First-principles data

| compound | symmetry | theory | bulk elastic modulus [GPa] |
|---|---|---|---|
| In₂AlSbAs₂ | Imm2, #44 | DFT (PBEsol) | 55 |